| compound | space group | case | method | remark | result |
|---|---|---|---|---|---|
| Sc5Fe | P-1 | - | HISS | - | calculated band gap 0.00 eV |
| ScTlGeCl6(11-20) slab | P312 | 13.4-Å-thick slab | LDA | - | ionization energy 6.80 eV |
| CsNaPH(11-20) slab | P3m1 | 15.2-Å-thick slab | HISS | - | calculated band gap 1.76 eV |
| L12 CrPt3 | - | Nb_Cr, sublattice concentration 1/8 | HSE12 | doubtful: the run may have ended in a false, metastable or unconverged electronic or spin state | density of states within about 0.4 eV of the Fermi level 0.554 states/eV per atom; spin polarisation near the Fermi level 25.65 %; net spin moment of the cell 24.7 μB; largest spin moment on one atom 3.849 μB |